compound, case, functional, remark, result
"NH₂/H-terminated Si(100)-(2×1) (one of each per dimer, all NH₂ on the same side of the dimer row)", "O atom (in H2O, which has no bond to the surface; bonded to 2 H; accepting an H bond from N, donating an H bond to N) of reacted H2O2 (split into H2O (with no bond to the surface) and O (on Si)), coverage 0.85 × 10¹⁴ cm⁻²", r2SCAN+rVV10, other products may be lower, "smallest bonded O–H distance 0.96 angstrom; d_max(O–H) 0.98 angstrom; H-bond distance as acceptor, measured to the H on the donor N 2.06 angstrom; H···N hydrogen-bond length (as donor) 1.91 angstrom; z coordinate relative to the highest non-hydrogen atom of the slab without adsorbate 1.5 angstrom"
"HfO₂(1̄11) (monoclinic, hydroxylated, 2.3 terminal OH nm⁻² + 2.3 bridging OH nm⁻²)", "surface O atom (bonded to 2 H and Hf; donating an H bond to O; 0.1 Å above the adsorbate-free surface's top heavy atom) beside reacted ZrCl4 (split into Cl3Zr (on Hf and O) and Cl (on Hf)), coverage 0.76 × 10¹⁴ cm⁻²", r2SCAN+rVV10, other products may be lower, smallest bonded O–H distance 0.96 angstrom; d_max(O–H) 1.00 angstrom; bond length d(O-Hf) 2.25 angstrom; H···O hydrogen-bond length (as donor) 1.67 angstrom